Computed values

ordered CoFe2Te0.5Se2.5 (P-6m2) by r²SCAN → net spin moment 0.0 μB per atom
Hf2WTe2 (I4/mmm) by r2SCAN+rVV10 → net spin moment 0.0 μB per atom
CsBaYWO6 (F-43m) by r²SCAN → net spin moment 0.0 μB per atom
HfNb (Pm-3m) by r²SCAN → net spin moment 0.0 μB per atom
Li2IrSi3 (P63/mmc) by r2SCAN+rVV10 → net spin moment 0.0 μB per atom
ZnAlAsSe (Pmn21) by r2SCAN+rVV10 → net spin moment 0.0 μB per atom
Ba2MoO4 (I4/mmm) by r²SCAN → net spin moment 0.0 μB per atom
Zr5TiN6 (C2/m) by r²SCAN → net spin moment 0.0 μB per atom